First-principles data

## Cl4 I2 K2 Ti1 (#139)
r2SCAN+rVV10 results
mean Bader charge on potassium atoms: 0.88 e
mean Bader charge on titanium atoms: 2.00 e
mean Bader charge on iodine atoms: -0.56 e
mean Bader charge on chlorine atoms: -0.66 e

## Na3LiNp3Se8 (R-3m)
r2SCAN+rVV10 results
mean Bader charge on sodium atoms: 0.86 e
mean Bader charge on lithium atoms: 0.91 e
mean Bader charge on neptunium atoms: 1.90 e
mean Bader charge on selenium atoms: -1.15 e